Computed values

1. LiAlSn<sub>2</sub>O<sub>6</sub> [R3, No. 146]: rigid-ion Morse (force field) Hill-averaged shear modulus G<sub>H</sub> 72.71 GPa, Hill Young's modulus E<sub>H</sub> 190.9 GPa, stiffness matrix element C11 315.1 GPa, stiffness matrix element C12 118.6 GPa, stiffness matrix element C13 94.95 GPa, stiffness matrix element C33 287.0 GPa
2. NaLiNbO<sub>2</sub> [Cm, No. 8]: GGA-PBE density ρ 3.975 g/cm^3, mean nearest-neighbour (NN) spacing 2.116 angstrom, lattice parameter a 5.075 angstrom, cell parameter along the b axis 2.947 angstrom, c-axis lattice parameter 8.651 angstrom, β (conventional cell) 90.09 deg